Calculated properties

initially clean (100) surface of MgO after 11.4 O per nm² have each been replaced by 2 F, cell area 1.41 nm²; HSE06//r²SCAN+rVV10 (remark: a rebuilt layer, which a real surface needn't reach; the slab may be too thin); vacuum-level shift ΔE_vac from the unmodified surface, with the slab-interior potential as reference: 1.17 eV
amorphous In-Ga-Zn oxide (In:Ga:Zn = 5:1:6), O atom (bonded to 2 In and 1 Ga; to 3 In and 1 Ga without the defect; 3.36 Å from the defect) at an O vacancy (charge +2; the missing O was bonded to 2 In and 2 Zn; nearest metals In at 2.2 Å, Zn at 2.2 Å, Zn at 2.2 Å, In at 2.3 Å and Zn at 3.6 Å); LAK on r²SCAN geometries (remark: such values missed their lab check; a learned potential made the glass; includes a lasting rearrangement of the glass); C_Q(¹⁷O): 2.65 MHz
gas-phase H2 activation by Ru(CO)4 through oxidative addition to yield RuH2(CO)4; r²SCAN-D4//ωB97X-D3(BJ) (remark: the same calculation in ωB97M-V missed its lab check on transition metals' reaction enthalpies); heat of reaction ΔH at 298 K: -105.6 kJ mol⁻¹
H-precovered 4H-SiC(000-1) surface with bilayer steps, bare only where the reaction needs open sites, reaction CH3* → CH2* + H* (decomposition of an adsorbed fragment; the group's H moves to a surface Si atom that is two bonds from its site) at two neighbouring atoms of a step's edge (Si-CH3 and bare Si), surface supercell of 2.62 nm²; HSE06-D3(BJ)//r²SCAN+rVV10 (remark: not checked against measurements); reaction energy ΔE: 0.50 eV
Ni2Al3 in #164, O_i center; DFT (r2SCAN) (remark: not checked against measurements); formation energy relative to the most stable O site in the extreme Ni-rich limit, where a native defect has zero formation energy: 0.44 eV; formation energy relative to the most stable O site in the extreme Al-rich limit, where a native defect has zero formation energy: 1.43 eV; ΔEf relative to the most stable O site (midpoint chemical potentials): 0.94 eV
F on O's site in amorphous In-Ga oxide (In:Ga = 1:5), charge +1, as a fluoride ion, with F bonded to Ga at 2.00 Å, Ga at 2.08 Å, In at 2.35 Å; DFT (r2SCAN) (remark: a learned potential made the glass); largest harmonic vibrational wavenumber with only the defect atoms free to move: 382 cm⁻¹; QTAIM charge of that F atom: -0.80 e
amorphous In-Zn oxide (In:Zn = 2:1), O atom (bonded to 4 In; 3.32 Å from the defect) at an O vacancy holding two H (charge +2; as one H on metal and a hydroxyl; the missing O was bonded to 2 In and 2 Zn; nearest metals In at 2.0 Å, Zn at 2.1 Å, In at 2.7 Å, Zn at 3.3 Å and Zn at 3.4 Å); DFT (r2SCAN) (remark: such values missed their lab check; a learned potential made the glass); C_Q(¹⁷O): -2.35 MHz; EFG asymmetry parameter η: 0.44
gaseous AuMe(N2); PBE0-D3(BJ); dipole moment: 1.92 D; HOMO eigenvalue: -7.23 eV; theoretical HOMO-LUMO energy gap: 5.49 eV; zero-point energy (ZPE): 114.5 kJ mol⁻¹; S°_298: 316 J/(mol K); harmonic frequency of the strongest IR band: 2431 cm⁻¹
oxygen interstitial in low-density a-InGaZnO4 with a density of 5.24 g cm⁻³, at a site where it rests at charge 0 as a peroxide ion, with O bonded to Ga at 1.86 Å, In at 2.18 Å, and O bonded to Zn at 2.02 Å, In at 2.18 Å, Fermi level at the conduction band minimum, against ½O2; HISS (remark: a learned potential made the glass; not checked against measurements, and a related check on crystals missed; one site in one model); formation energy in charge state 0: 0.75 eV; formation energy in charge state -2: -1.72 eV
perovskite SrTiO3 with 1 Ga for Ti and 1 Nb for Ti in 4 formula units, lowest arrangement found, stress-free, space group P4/m, pseudocubic axes a ≤ b ≤ c; DFT (LDA) (remark: not checked against measurements; functionals disagree on whether it's polar; omits the quantum motion that keeps real SrTiO3 non-polar; includes local shifts around the defects); ionic contribution to the polarization based on formal charges: 0.0 μC/cm2
LaF3(0001), reaction La* + 3 F* + SiBr4(g) → La vacancy + LaF2Br(g) + SiFBr3(g) at a top La atom (originally bonded to 9 F), cell area 1.33 nm²; rev-vdW-DF2//r²SCAN+rVV10 (remark: r2SCAN+rVV10 missed its lab check on which materials etch); ΔE_rxn per atom removed (overall reaction): 4.85 eV
amorphous phase of In-Ga-Zn-O with 4:2:3 cation stoichiometry, O atom (neighbours In at 2.10 Å (which has 6 O), In at 2.15 Å (5 O), In at 2.27 Å (6 O), In at 2.28 Å (5 O); 2.4 Å from the defect) at interstitial H (charge -1; as H on metal; nearest metals In at 1.8 Å, In at 2.0 Å, Ga at 2.1 Å, In at 2.6 Å and In at 3.5 Å); HSE06 on r²SCAN geometries (remark: such values missed their lab check; a learned potential made the glass; usually not the lowest form at this charge); C_Q(¹⁷O): -1.36 MHz; EFG asymmetry parameter η: 0.89
complexation reaction [Hf(OH)4(H2O)2] + C3H6O3 ⇌ [Hf(C3H4O3)(OH)2(H2O)3] + H2O in aqueous medium, ligand, in any protonation state: L-lactate; PBE0-D3(BJ)/SMD//B3LYP-D4 with 12 explicit outer waters (remark: not checked against measurements, and ωB97M-V/SMD's mean absolute error on binding constants is 1.8 log units); logarithmic equilibrium constant log K at 25 °C: 8.3
Ru on Ti's site in amorphous Ti38B25N37, mean over sites; DFT (r2SCAN) (remark: not checked against measurements; a learned potential made the glass; some hops differ from the host atom's; sites were chosen for an easy hop of the host's atom); solute–vacancy binding energy for an adjacent Ti vacancy (positive = attraction): -0.11 eV
initially bare wurtzite ZnO(10-10) in which 8.9 O per nm² have been substituted by S, cell area 1.34 nm²; HSE06//r²SCAN+rVV10 (remark: a rebuilt layer, which a real surface needn't reach); vacuum-level shift ΔE_vac from the unmodified surface, with the slab-interior potential as reference: 0.83 eV
rutile TiO2 with 1 Al for Ti and 1 F for O in 8 formula units, lowest arrangement found, (001) film at 0% biaxial strain, space group Cm, the ideal rutile cell's axes a ≤ b; r²SCAN+rVV10 (remark: not checked against measurements; undoped rutile TiO2 comes out much too soft; includes local shifts around the defects); mean polar off-centring of titanium along the a axis: 0.013 Å; average polar shift of Ti in the b direction: 0.013 Å; c component of the average Ti polar displacement: 0.052 Å; ionic contribution to the polarization based on formal charges: 9.2 μC/cm2